Relaxed structures from a DFT study of an adatom of Ni on the Se face on free-standing monolayer MoSSe (Janus 2H)

They can include metastable forms and reference structures, such as a clean host or a free molecule. Learned potentials proposed many of the starting structures, and made any amorphous part.

A slab (Mo36NiS36Se36, charge -1, net moment 1 μB), relaxed in HSE06:
109
Lattice="19.289 0 0 -9.6445 16.7047 0 0 0 19" pbc="T T F"
Ni 0 0 7.364
Se 0 1.976 8.334
Se -7.934 15.717 8.334
Se 7.934 15.717 8.334
Se 3.232 1.866 8.398
Se 6.441 1.857 8.43
Se 9.645 1.855 8.439
Se 12.848 1.857 8.43
Se 16.058 1.866 8.398
Se 4.829 4.65 8.43
Se 8.04 4.642 8.439
Se 11.25 4.642 8.439
Se 14.46 4.65 8.43
Se -1.619 4.668 8.42
Se 1.62 4.668 8.42
Se -3.216 7.433 8.439
Se 0 7.434 8.436
Se 3.217 7.433 8.439
Se 6.429 7.425 8.439
Se 9.645 7.422 8.439
Se 12.86 7.425 8.439
Se -4.816 10.203 8.439
Se -1.605 10.21 8.443
Se 1.606 10.21 8.443
Se 4.816 10.203 8.439
Se 8.032 10.198 8.43
Se 11.257 10.198 8.43
Se -6.412 12.968 8.42
Se -3.206 12.988 8.436
Se 0 12.99 8.443
Se 3.207 12.988 8.436
Se 6.412 12.968 8.42
Se 9.645 12.974 8.399
Se -4.792 15.774 8.42
Se -1.599 15.774 8.439
Se 1.6 15.774 8.439
Se 4.793 15.774 8.42
Mo 0 0 10.008
Mo 3.229 0.013 10.077
Mo 6.436 0.001 10.113
Mo 9.645 0.001 10.12
Mo 12.854 0.001 10.113
Mo 16.06 0.013 10.077
Mo 1.626 2.79 10.077
Mo 4.824 2.785 10.097
Mo 8.039 2.785 10.119
Mo 11.25 2.785 10.119
Mo 14.465 2.785 10.097
Mo 17.664 2.79 10.077
Mo -3.218 5.573 10.113
Mo 0 5.57 10.103
Mo 3.219 5.573 10.113
Mo 6.431 5.57 10.119
Mo 9.645 5.568 10.119
Mo 12.858 5.57 10.119
Mo -4.823 8.352 10.12
Mo -1.607 8.353 10.122
Mo 1.607 8.353 10.122
Mo 4.823 8.352 10.12
Mo 8.037 8.351 10.119
Mo 11.252 8.351 10.119
Mo -6.427 11.131 10.113
Mo -3.214 11.137 10.122
Mo 0 11.137 10.124
Mo 3.214 11.137 10.122
Mo 6.428 11.131 10.113
Mo 9.645 11.134 10.097
Mo -4.821 13.92 10.103
Mo -1.607 13.92 10.122
Mo 1.607 13.92 10.122
Mo 4.821 13.92 10.103
Mo 8.042 13.902 10.077
Mo 11.248 13.902 10.077
S 0 1.825 11.544
S -8.064 15.793 11.544
S 8.064 15.793 11.545
S 3.211 1.854 11.599
S 6.423 1.859 11.623
S 9.645 1.856 11.633
S 12.867 1.859 11.623
S 16.079 1.854 11.599
S -1.605 4.63 11.612
S 1.605 4.63 11.612
S 4.821 4.633 11.623
S 8.038 4.641 11.633
S 11.252 4.641 11.633
S 14.468 4.633 11.623
S -3.216 7.423 11.633
S 0 7.415 11.629
S 3.216 7.423 11.633
S 6.43 7.425 11.633
S 9.645 7.424 11.633
S 12.86 7.425 11.633
S -4.824 10.208 11.633
S -1.607 10.209 11.636
S 1.607 10.209 11.636
S 4.824 10.208 11.633
S 8.043 10.213 11.623
S 11.246 10.213 11.623
S -6.437 13 11.612
S -3.222 12.997 11.629
S 0 12.992 11.636
S 3.223 12.997 11.629
S 6.438 13 11.612
S 9.645 12.998 11.599
S -4.832 15.78 11.612
S -1.608 15.779 11.633
S 1.608 15.779 11.633
S 4.833 15.78 11.612

A slab (Mo36NiS36Se36, charge -2), relaxed in r2SCAN+rVV10:
109
Lattice="19.4219 0 0 -9.7109 16.8198 0 0 0 19" pbc="T T F"
Ni 17.789 0.936 7.671
Se 0.291 1.907 7.697
Se 8.21 15.606 7.688
Se 15.934 2.015 7.787
Se 3.295 1.87 8.036
Se -1.628 4.649 8.036
Se 1.646 4.717 8.029
Se -0.006 7.497 8.046
Se 6.448 13.034 8.028
Se 9.74 13.029 8.036
Se 3.215 13.076 8.046
Se -8.032 15.85 7.966
Se 4.87 15.905 8.037
Se 6.489 1.87 8.095
Se 9.696 1.877 8.106
Se 12.881 1.878 8.07
Se 4.878 4.681 8.086
Se 8.097 4.674 8.115
Se 11.311 4.683 8.11
Se 14.524 4.726 8.07
Se -3.243 7.481 8.072
Se 3.246 7.485 8.074
Se 6.478 7.472 8.1
Se 9.711 7.47 8.115
Se 12.934 7.484 8.106
Se -4.849 10.272 8.09
Se -1.618 10.28 8.073
Se 1.614 10.281 8.063
Se 4.851 10.265 8.074
Se 8.096 10.254 8.086
Se 11.336 10.264 8.095
Se -6.441 13.055 8.055
Se -3.224 13.074 8.075
Se -0.001 13.081 8.073
Se -4.816 15.87 8.055
Se -1.61 15.883 8.089
Se 1.611 15.887 8.072
Mo -9.691 16.807 9.566
Mo 12.946 0 9.744
Mo 16.212 0.149 9.653
Mo 17.688 2.704 9.651
Mo 1.636 2.822 9.676
Mo 14.53 2.824 9.73
Mo -3.239 5.607 9.744
Mo 0.02 5.623 9.717
Mo -8.076 14.006 9.71
Mo 4.852 13.991 9.717
Mo 8.084 13.991 9.674
Mo -6.457 16.811 9.711
Mo 4.861 2.8 9.772
Mo 8.087 2.803 9.802
Mo 11.309 2.81 9.795
Mo 3.242 5.61 9.756
Mo 6.476 5.613 9.796
Mo 9.705 5.609 9.811
Mo 12.931 5.621 9.796
Mo -4.851 8.407 9.783
Mo -1.617 8.409 9.758
Mo 1.608 8.414 9.753
Mo 4.852 8.411 9.777
Mo 8.087 8.404 9.796
Mo 11.326 8.414 9.802
Mo -6.466 11.209 9.775
Mo -3.228 11.216 9.772
Mo 0.003 11.211 9.762
Mo 3.228 11.219 9.753
Mo 6.474 11.206 9.756
Mo 9.717 11.208 9.772
Mo -4.844 14.01 9.757
Mo -1.616 14.007 9.772
Mo 1.62 14.015 9.757
Mo -3.23 16.814 9.775
Mo 0.004 16.817 9.782
S -0.035 1.839 11.091
S 8.099 15.929 11.09
S 3.198 1.858 11.239
S 16.145 1.892 11.244
S -1.604 4.606 11.198
S 1.603 4.648 11.236
S 6.488 13.108 11.235
S 9.7 13.12 11.237
S -8.13 15.906 11.184
S 4.919 15.906 11.199
S 6.46 1.857 11.307
S 9.706 1.858 11.319
S 12.953 1.859 11.278
S 4.841 4.667 11.299
S 8.082 4.671 11.327
S 11.328 4.672 11.329
S 14.578 4.673 11.278
S -3.219 7.458 11.285
S -0.002 7.46 11.271
S 3.221 7.475 11.284
S 6.46 7.483 11.315
S 9.707 7.484 11.327
S 12.955 7.484 11.319
S -4.844 10.282 11.3
S -1.61 10.272 11.287
S 1.619 10.278 11.283
S 4.848 10.293 11.284
S 8.089 10.293 11.299
S 11.333 10.296 11.308
S -6.479 13.097 11.274
S -3.236 13.082 11.294
S 0.01 13.078 11.287
S 3.25 13.091 11.27
S -4.871 15.882 11.274
S -1.616 15.874 11.299
S 1.642 15.878 11.285

A slab (Mo36NiS36Se36, charge -2, net moment 2 μB), relaxed in r2SCAN+rVV10:
109
Lattice="19.4219 0 0 -9.7109 16.8198 0 0 0 19" pbc="T T F"
Se 0.169 1.966 7.764
Se 16.015 1.965 7.764
Se 8.091 15.689 7.764
Se -7.939 15.796 7.85
Se -1.619 4.849 7.85
Se 4.701 15.795 7.85
Se 3.29 1.867 7.97
Se 6.49 1.868 8.011
Se 9.694 1.868 8.011
Se 12.893 1.867 7.97
Se 1.644 4.718 7.97
Se 4.868 4.678 8.012
Se 8.092 4.674 8.028
Se 11.316 4.678 8.012
Se 14.54 4.718 7.97
Se -3.25 7.534 7.985
Se 0.012 7.534 7.985
Se 3.245 7.489 8.011
Se 6.476 7.473 8.028
Se 9.708 7.473 8.028
Se 12.939 7.489 8.011
Se -4.849 10.282 8.004
Se -1.619 10.297 7.999
Se 1.611 10.282 8.004
Se 4.847 10.263 8.011
Se 8.092 10.263 8.012
Se 11.337 10.263 8.011
Se -6.429 13.04 7.984
Se 3.191 13.04 7.985
Se 6.445 13.035 7.97
Se 9.738 13.035 7.97
Se -3.221 13.072 7.999
Se -0.017 13.072 7.999
Se -4.798 15.865 7.984
Se -1.619 15.876 8.004
Se 1.56 15.865 7.985
Ni 17.803 0.933 8.564
Mo -1.619 3.062 9.527
Mo -9.487 16.689 9.527
Mo 6.248 16.689 9.527
Mo 1.653 2.822 9.626
Mo 14.531 2.822 9.626
Mo -3.218 5.657 9.644
Mo -0.02 5.657 9.644
Mo -8.039 14.007 9.644
Mo 4.801 14.007 9.644
Mo 8.092 13.975 9.626
Mo -6.44 16.776 9.644
Mo 3.202 16.776 9.644
Mo 4.869 2.8 9.689
Mo 8.092 2.8 9.711
Mo 11.315 2.8 9.689
Mo 3.241 5.619 9.689
Mo 6.473 5.605 9.715
Mo 9.711 5.605 9.715
Mo 12.943 5.619 9.689
Mo -4.858 8.428 9.697
Mo -1.619 8.438 9.684
Mo 1.62 8.428 9.697
Mo 4.853 8.41 9.711
Mo 8.092 8.41 9.715
Mo 11.331 8.41 9.711
Mo -6.459 11.201 9.697
Mo -3.233 11.215 9.698
Mo -0.005 11.215 9.698
Mo 3.221 11.201 9.697
Mo 6.465 11.201 9.689
Mo 9.719 11.202 9.689
Mo -4.831 14.001 9.684
Mo -1.619 14.01 9.698
Mo 1.593 14.001 9.684
Mo -3.22 16.811 9.697
Mo -0.018 16.811 9.697
S -0.036 1.847 10.99
S 16.22 1.847 10.99
S 8.092 15.925 10.99
S 3.22 1.848 11.166
S 12.964 1.848 11.166
S 6.469 1.859 11.224
S 9.714 1.859 11.224
S -1.619 4.744 11.202
S 1.593 4.667 11.166
S 4.842 4.664 11.219
S 8.092 4.668 11.236
S 11.342 4.664 11.219
S 14.591 4.667 11.166
S -3.235 7.49 11.202
S -0.004 7.49 11.202
S 3.227 7.475 11.224
S 6.471 7.476 11.236
S 9.713 7.476 11.236
S 12.957 7.475 11.224
S -4.848 10.283 11.226
S -1.619 10.284 11.223
S 1.609 10.283 11.226
S 4.85 10.285 11.224
S 8.092 10.293 11.219
S 11.334 10.285 11.224
S -6.46 13.076 11.201
S -3.232 13.078 11.223
S -0.006 13.078 11.223
S 3.221 13.076 11.202
S 6.465 13.105 11.166
S 9.719 13.105 11.166
S -8.03 15.848 11.202
S 4.792 15.848 11.202
S -4.844 15.874 11.202
S -1.619 15.875 11.226
S 1.606 15.874 11.202

A slab (Mo36NiS36Se36, charge -2, net moment 2 μB), relaxed in r2SCAN+rVV10:
109
Lattice="19.4219 0 0 -9.7109 16.8198 0 0 0 19" pbc="T T F"
Ni 17.804 0.934 7.596
Se 0.212 1.99 7.912
Se 15.976 1.99 7.911
Se 8.093 15.643 7.911
Se 3.308 1.881 8.126
Se 12.879 1.881 8.127
Se -1.618 4.727 8.061
Se 1.665 4.726 8.126
Se 14.521 4.727 8.126
Se -3.244 7.502 8.141
Se 0.008 7.502 8.141
Se 6.45 13.015 8.127
Se 9.736 13.014 8.126
Se -6.454 13.062 8.141
Se 3.218 13.061 8.14
Se -8.044 15.857 8.061
Se -4.827 15.878 8.141
Se 1.592 15.878 8.14
Se 4.808 15.857 8.061
Se 6.494 1.874 8.175
Se 9.693 1.874 8.175
Se 4.88 4.686 8.179
Se 8.093 4.678 8.197
Se 11.306 4.686 8.179
Se 3.252 7.489 8.175
Se 6.48 7.472 8.197
Se 9.707 7.472 8.197
Se 12.934 7.489 8.175
Se -4.854 10.279 8.165
Se -1.618 10.287 8.158
Se 1.618 10.279 8.164
Se 4.851 10.26 8.175
Se 8.093 10.251 8.179
Se 11.335 10.259 8.175
Se -3.229 13.078 8.158
Se -0.006 13.078 8.158
Se -1.618 15.884 8.164
Mo -1.619 2.812 9.661
Mo -9.703 16.814 9.661
Mo 6.466 16.815 9.661
Mo 3.242 -0.001 9.794
Mo 1.658 2.825 9.784
Mo 14.531 2.826 9.783
Mo -3.238 5.609 9.794
Mo 0.002 5.61 9.794
Mo -1.617 8.412 9.835
Mo -8.09 14.013 9.794
Mo -4.852 14.016 9.835
Mo 1.618 14.016 9.835
Mo 4.852 14.014 9.794
Mo 8.095 13.974 9.783
Mo 3.234 16.817 9.794
Mo 4.87 2.808 9.854
Mo 8.094 2.804 9.877
Mo 11.315 2.808 9.854
Mo 3.249 5.616 9.854
Mo 6.478 5.608 9.885
Mo 9.709 5.608 9.885
Mo 12.937 5.616 9.854
Mo -4.854 8.413 9.851
Mo 1.617 8.414 9.851
Mo 4.858 8.41 9.877
Mo 8.093 8.407 9.885
Mo 11.33 8.41 9.877
Mo -6.47 11.212 9.851
Mo -3.236 11.213 9.85
Mo 0.001 11.213 9.85
Mo 3.234 11.213 9.851
Mo 6.472 11.197 9.854
Mo 9.715 11.198 9.853
Mo -1.618 14.016 9.85
Mo -3.234 16.815 9.851
Mo -0.001 16.816 9.851
S -0.026 1.853 11.179
S 16.212 1.853 11.178
S 8.093 15.916 11.179
S 3.222 1.859 11.329
S 12.966 1.859 11.328
S -1.618 4.618 11.263
S 1.603 4.663 11.329
S 14.583 4.662 11.329
S -3.227 7.454 11.345
S -0.008 7.454 11.346
S -6.487 13.101 11.345
S 3.252 13.101 11.346
S 6.475 13.101 11.328
S 9.711 13.101 11.329
S -8.138 15.912 11.263
S -4.878 15.888 11.346
S 1.642 15.888 11.346
S 4.903 15.912 11.263
S 6.47 1.858 11.382
S 9.717 1.858 11.382
S 4.848 4.667 11.386
S 8.093 4.667 11.404
S 11.339 4.667 11.387
S 3.226 7.476 11.382
S 6.471 7.477 11.404
S 9.716 7.478 11.403
S 12.96 7.476 11.382
S -4.851 10.281 11.371
S -1.618 10.273 11.364
S 1.616 10.281 11.371
S 4.85 10.288 11.382
S 8.093 10.288 11.387
S 11.336 10.288 11.382
S -3.241 13.085 11.364
S 0.006 13.085 11.364
S -1.617 15.881 11.371

A slab (Mo36NiS36Se36, charge -2), relaxed in r2SCAN+rVV10:
109
Lattice="19.4219 0 0 -9.7109 16.8198 0 0 0 19" pbc="T T F"
Ni 0 0 7.35
Se -0.001 1.979 8.292
Se -7.997 15.829 8.292
Se 7.996 15.829 8.293
Se 3.249 1.875 8.388
Se 6.482 1.87 8.427
Se 9.71 1.87 8.439
Se 12.939 1.87 8.427
Se 16.171 1.875 8.388
Se -1.63 4.701 8.412
Se 1.63 4.701 8.412
Se 4.861 4.678 8.427
Se 8.095 4.673 8.437
Se 11.326 4.673 8.437
Se 14.56 4.678 8.426
Se -3.24 7.482 8.437
Se -0.001 7.485 8.435
Se 3.239 7.482 8.437
Se 6.475 7.474 8.439
Se 9.71 7.472 8.437
Se 12.946 7.474 8.439
Se -4.85 10.272 8.437
Se -1.616 10.279 8.441
Se 1.615 10.279 8.441
Se 4.85 10.272 8.437
Se 8.089 10.269 8.427
Se 11.332 10.269 8.426
Se -6.454 13.057 8.412
Se -3.229 13.076 8.435
Se -0.001 13.078 8.441
Se 3.228 13.076 8.435
Se 6.453 13.057 8.412
Se 9.71 13.066 8.388
Se -4.825 15.88 8.412
Se -1.611 15.883 8.437
Se 1.61 15.883 8.437
Se 4.823 15.879 8.412
Mo 0 -0.001 10.01
Mo 6.478 0.002 10.117
Mo 12.943 0.002 10.117
Mo -1.618 2.805 10.073
Mo 1.617 2.805 10.074
Mo 4.865 2.808 10.107
Mo 8.087 2.806 10.125
Mo 11.333 2.806 10.125
Mo 14.556 2.809 10.107
Mo 0 5.599 10.109
Mo 3.241 5.608 10.117
Mo 6.474 5.6 10.125
Mo 9.71 5.606 10.126
Mo 12.947 5.6 10.124
Mo 16.179 5.608 10.116
Mo -4.851 8.412 10.129
Mo -1.624 8.412 10.128
Mo 1.623 8.412 10.128
Mo 4.85 8.412 10.13
Mo 8.097 8.411 10.125
Mo 11.324 8.412 10.124
Mo -3.237 11.206 10.128
Mo -0.001 11.212 10.13
Mo 3.237 11.206 10.128
Mo 6.474 11.207 10.117
Mo 9.711 11.2 10.107
Mo 12.947 11.207 10.116
Mo -8.091 14.015 10.073
Mo -4.861 14.019 10.109
Mo -1.614 14.018 10.128
Mo 1.613 14.019 10.128
Mo 4.861 14.019 10.109
Mo 8.089 14.016 10.074
Mo -6.472 16.817 10.074
Mo 0 16.813 10.13
Mo 6.472 16.816 10.074
S -0.001 1.832 11.557
S 3.226 1.862 11.596
S 6.466 1.869 11.638
S 9.71 1.869 11.644
S 12.955 1.869 11.637
S 16.195 1.862 11.595
S -1.616 4.652 11.62
S 1.615 4.652 11.621
S 4.852 4.665 11.638
S 8.092 4.671 11.647
S 11.33 4.671 11.646
S 14.569 4.665 11.637
S -3.237 7.469 11.646
S -0.001 7.465 11.639
S 3.236 7.47 11.647
S 6.474 7.474 11.644
S 9.711 7.475 11.646
S 12.947 7.474 11.643
S -4.86 10.281 11.646
S 4.859 10.281 11.647
S 8.096 10.284 11.637
S 11.325 10.283 11.637
S -6.49 13.093 11.621
S -3.246 13.086 11.639
S 3.245 13.086 11.639
S 6.488 13.093 11.621
S 9.71 13.093 11.596
S -8.124 15.903 11.557
S -4.874 15.892 11.621
S -1.624 15.886 11.646
S 1.623 15.886 11.647
S 4.873 15.891 11.621
S 8.124 15.903 11.558
S -1.619 10.278 11.65
S 1.618 10.278 11.65
S -0.001 13.081 11.65

A slab (Mo36NiS36Se36, charge +2), relaxed in HSE06:
109
Lattice="19.289 0 0 -9.6445 16.7047 0 0 0 19" pbc="T T F"
Ni 0.003 0.001 7.352
Se 3.24 1.871 8.423
Se 6.447 1.861 8.44
Se 9.645 1.859 8.444
Se 12.843 1.861 8.441
Se 16.05 1.871 8.423
Se 0 1.986 8.396
Se 8.042 4.643 8.445
Se 11.249 4.643 8.445
Se -1.625 4.689 8.434
Se 1.626 4.689 8.434
Se 4.835 4.654 8.442
Se 14.456 4.654 8.442
Se -3.219 7.438 8.444
Se 0.001 7.443 8.441
Se 3.22 7.438 8.444
Se 6.432 7.423 8.446
Se 9.645 7.42 8.445
Se 12.858 7.423 8.445
Se -4.812 10.197 8.443
Se -1.604 10.21 8.446
Se 1.606 10.21 8.446
Se 4.814 10.197 8.443
Se 8.032 10.192 8.441
Se 11.258 10.192 8.441
Se -6.397 12.953 8.431
Se -3.198 12.983 8.439
Se 0.001 12.989 8.445
Se 3.199 12.983 8.439
Se 6.398 12.953 8.432
Se 9.645 12.964 8.422
Se -7.924 15.712 8.394
Se 7.925 15.712 8.394
Se -4.771 15.769 8.431
Se -1.593 15.775 8.442
Se 1.594 15.775 8.442
Se 4.773 15.769 8.431
Mo 0.001 -0.001 10.009
Mo 3.244 0.004 10.099
Mo 6.448 0.003 10.126
Mo 9.645 0.002 10.13
Mo 12.843 0.003 10.126
Mo 16.046 0.004 10.099
Mo 1.625 2.807 10.1
Mo 4.829 2.787 10.118
Mo 8.043 2.788 10.13
Mo 11.248 2.789 10.13
Mo 14.462 2.787 10.118
Mo 17.665 2.807 10.1
Mo -3.225 5.582 10.128
Mo 0.001 5.582 10.119
Mo 3.226 5.582 10.128
Mo 6.436 5.57 10.131
Mo 9.645 5.568 10.131
Mo 12.854 5.57 10.13
Mo 8.039 8.347 10.13
Mo 11.251 8.347 10.13
Mo -4.823 8.352 10.132
Mo -1.608 8.357 10.131
Mo 1.609 8.357 10.131
Mo 4.825 8.352 10.133
Mo -6.422 11.121 10.126
Mo -3.211 11.134 10.13
Mo 0.001 11.137 10.132
Mo 3.213 11.134 10.13
Mo 6.423 11.121 10.127
Mo 9.645 11.13 10.117
Mo -4.809 13.914 10.116
Mo -1.602 13.92 10.129
Mo 1.604 13.92 10.129
Mo 4.811 13.914 10.117
Mo 8.027 13.895 10.099
Mo 11.263 13.895 10.098
S 0.001 1.838 11.552
S 3.218 1.856 11.616
S 6.434 1.86 11.637
S 9.645 1.859 11.646
S 12.856 1.86 11.638
S 16.073 1.857 11.616
S -1.611 4.648 11.623
S 1.612 4.648 11.623
S 4.829 4.641 11.639
S 8.041 4.642 11.648
S 11.25 4.642 11.648
S 14.462 4.641 11.639
S -3.217 7.43 11.647
S 0.001 7.429 11.645
S 3.218 7.43 11.647
S 6.434 7.423 11.648
S 9.645 7.421 11.648
S 12.857 7.423 11.648
S -4.818 10.205 11.646
S -1.606 10.21 11.648
S 1.607 10.21 11.648
S 4.82 10.205 11.646
S 8.04 10.204 11.638
S 11.251 10.204 11.638
S -6.425 12.986 11.62
S -3.211 12.992 11.642
S 0.001 12.992 11.647
S 3.212 12.992 11.643
S 6.426 12.986 11.621
S 9.645 12.991 11.615
S -8.051 15.785 11.551
S -4.812 15.776 11.621
S -1.601 15.776 11.645
S 1.602 15.776 11.645
S 4.814 15.777 11.621
S 8.053 15.786 11.551

A slab (Mo36NiS36Se36, charge +2, net moment 2 μB), relaxed in HSE06:
109
Lattice="19.289 0 0 -9.6445 16.7047 0 0 0 19" pbc="T T F"
Ni 0.025 0.013 7.199
Se -0.009 1.949 8.528
Se 3.234 1.867 8.55
Se -7.961 15.722 8.529
Se 7.965 15.736 8.521
Se 6.444 1.859 8.583
Se 9.646 1.855 8.593
Se 12.841 1.859 8.585
Se 16.047 1.878 8.554
Se 8.038 4.64 8.592
Se 11.248 4.644 8.595
Se -1.626 4.67 8.574
Se 1.619 4.672 8.573
Se 4.832 4.65 8.583
Se 14.457 4.652 8.584
Se -3.218 7.435 8.595
Se 0.001 7.433 8.591
Se 3.214 7.433 8.591
Se 6.429 7.426 8.593
Se 9.646 7.418 8.595
Se 12.857 7.423 8.596
Se -4.814 10.2 8.595
Se -1.608 10.208 8.599
Se 1.606 10.212 8.598
Se 4.818 10.2 8.591
Se 8.031 10.191 8.584
Se 11.258 10.194 8.584
Se -6.412 12.962 8.574
Se -3.206 12.989 8.591
Se 0.003 12.989 8.598
Se 3.207 12.988 8.591
Se 6.415 12.968 8.569
Se 9.65 12.958 8.554
Se -4.788 15.77 8.573
Se -1.6 15.772 8.591
Se 1.599 15.777 8.591
Se 4.793 15.776 8.57
Mo 0 0 10.186
Mo 3.229 0.009 10.23
Mo 16.063 0.021 10.23
Mo 1.622 2.791 10.229
Mo 17.663 2.79 10.237
Mo 8.05 13.9 10.229
Mo 11.248 13.901 10.237
Mo 6.436 0.006 10.269
Mo 12.858 -0.001 10.269
Mo 4.818 2.782 10.255
Mo 8.042 2.783 10.276
Mo 11.247 2.791 10.278
Mo 14.457 2.787 10.259
Mo -0.006 5.565 10.263
Mo 3.224 5.571 10.268
Mo 6.431 5.573 10.276
Mo 9.638 5.564 10.281
Mo 12.861 5.566 10.279
Mo 16.067 5.576 10.272
Mo -1.603 8.35 10.281
Mo 4.818 8.349 10.279
Mo 8.041 8.345 10.277
Mo 14.46 8.348 10.283
Mo 1.608 8.357 10.279
Mo 11.25 8.355 10.279
Mo -3.215 11.141 10.282
Mo -0.004 11.133 10.284
Mo 3.222 11.133 10.279
Mo 6.429 11.136 10.268
Mo 9.643 11.126 10.258
Mo 12.863 11.126 10.272
Mo -4.828 13.917 10.263
Mo -1.603 13.919 10.28
Mo 1.608 13.929 10.279
Mo 4.827 13.923 10.259
Mo -0.005 16.703 10.279
S 0.001 1.837 11.719
S -8.052 15.787 11.719
S 8.054 15.786 11.714
S 3.206 1.851 11.762
S 6.423 1.861 11.785
S 9.645 1.855 11.797
S 12.859 1.856 11.787
S 16.074 1.856 11.765
S -1.613 4.628 11.776
S 1.61 4.628 11.771
S 4.823 4.631 11.785
S 8.031 4.637 11.798
S 11.251 4.643 11.798
S 14.468 4.634 11.791
S -3.215 7.424 11.798
S 0.004 7.413 11.793
S 3.213 7.419 11.796
S 6.43 7.425 11.796
S 9.646 7.421 11.798
S 12.853 7.421 11.799
S -4.823 10.207 11.798
S -1.611 10.206 11.801
S 1.611 10.211 11.799
S 4.83 10.208 11.795
S 8.037 10.208 11.786
S 11.247 10.212 11.79
S -6.443 12.994 11.777
S -3.222 13.001 11.793
S 0.004 12.993 11.799
S 3.225 12.998 11.788
S 6.446 13.002 11.771
S 9.644 12.992 11.764
S -4.831 15.784 11.771
S -1.613 15.778 11.796
S 1.611 15.783 11.796
S 4.839 15.785 11.771

A slab (Mo36NiS36Se36, charge +1, net moment 1 μB), relaxed in HSE06:
109
Lattice="19.289 0 0 -9.6445 16.7047 0 0 0 19" pbc="T T F"
Ni 19.26 0.016 7.219
Se 3.243 1.877 8.538
Se 16.053 1.868 8.535
Se 0.013 1.958 8.513
Se 9.641 12.958 8.538
Se -7.961 15.733 8.503
Se 7.955 15.715 8.513
Se 6.447 1.86 8.567
Se 9.646 1.856 8.576
Se 12.845 1.857 8.565
Se 8.042 4.643 8.577
Se 11.249 4.642 8.575
Se -1.619 4.672 8.555
Se 1.625 4.673 8.559
Se 4.835 4.654 8.57
Se 14.458 4.652 8.565
Se -3.217 7.434 8.574
Se 0.002 7.434 8.575
Se 3.219 7.434 8.578
Se 6.431 7.424 8.579
Se 9.645 7.419 8.577
Se 12.86 7.423 8.576
Se -4.816 10.201 8.573
Se -1.605 10.21 8.58
Se 1.606 10.209 8.582
Se 4.816 10.2 8.578
Se 8.031 10.191 8.57
Se 11.257 10.191 8.567
Se -6.414 12.964 8.555
Se -3.208 12.989 8.572
Se 0 12.99 8.58
Se 3.207 12.986 8.575
Se 6.411 12.961 8.559
Se -4.79 15.777 8.555
Se -1.598 15.775 8.573
Se 1.598 15.773 8.574
Se 4.788 15.771 8.555
Mo -0.002 0.001 10.168
Mo 3.225 0.019 10.213
Mo 16.062 0.01 10.212
Mo 1.632 2.792 10.221
Mo 4.83 2.788 10.241
Mo 14.465 2.785 10.236
Mo 17.667 2.79 10.212
Mo 0.001 5.567 10.246
Mo 9.645 11.128 10.241
Mo -4.828 13.924 10.241
Mo 4.824 13.92 10.246
Mo 8.042 13.895 10.221
Mo 11.241 13.902 10.213
Mo 6.436 0.003 10.25
Mo 9.645 0.001 10.261
Mo 12.854 0.002 10.25
Mo 8.041 2.786 10.259
Mo 11.252 2.786 10.257
Mo 3.223 5.574 10.255
Mo 6.435 5.569 10.261
Mo 9.647 5.567 10.262
Mo 12.858 5.567 10.257
Mo 16.07 5.572 10.25
Mo 8.039 8.347 10.261
Mo 11.252 8.347 10.259
Mo -4.823 8.351 10.26
Mo -1.608 8.352 10.261
Mo 1.609 8.352 10.264
Mo 4.825 8.351 10.265
Mo -3.217 11.137 10.26
Mo -0.001 11.137 10.265
Mo 3.216 11.135 10.264
Mo 6.429 11.127 10.255
Mo 12.86 11.129 10.25
Mo -1.609 13.922 10.26
Mo 1.607 13.922 10.261
S 0.001 1.838 11.699
S 3.217 1.854 11.747
S 16.079 1.853 11.741
S 9.648 12.991 11.747
S -8.056 15.787 11.696
S 8.054 15.785 11.699
S 6.429 1.858 11.768
S 9.647 1.858 11.777
S 12.866 1.858 11.765
S -1.61 4.627 11.753
S 1.612 4.631 11.758
S 4.826 4.636 11.77
S 8.04 4.639 11.779
S 11.255 4.639 11.777
S 14.468 4.634 11.765
S -3.216 7.421 11.776
S -0.001 7.415 11.773
S 3.217 7.422 11.78
S 6.433 7.422 11.78
S 9.647 7.422 11.779
S 12.859 7.421 11.777
S -4.826 10.209 11.775
S -1.611 10.208 11.779
S 1.608 10.208 11.781
S 4.825 10.208 11.78
S 8.043 10.207 11.77
S 11.25 10.208 11.768
S -6.445 12.998 11.751
S -3.226 12.999 11.769
S -0.002 12.995 11.779
S 3.222 12.997 11.773
S 6.44 12.994 11.758
S -4.835 15.787 11.751
S -1.61 15.779 11.775
S 1.61 15.779 11.776
S 4.832 15.785 11.753
